With r2SCAN on r2SCAN+rVV10 geometries, we obtain for a surface Mo atom (bonded to 10 Mo, and to C of the adsorbate; 0.1 Å above the adsorbate-free surface's top heavy atom) beside reacted COS (split into CO (on Mo) and S (on Mo)) on bare Mo(110) (coverage 0.89 per nm²) (remark: other products may be lower) a Bader charge of Mo (ground state) of 0.30 e and a Bader charge of Mo (with the core hole, counting its charge) of -0.17 e.